Calculated properties

| Compound | Space group | Method | ΔEf [eV per atom] |
|---|---|---|---|
| MgAu2S4 | I4_1/a, tetragonal | GGA-PBEsol | -0.5 |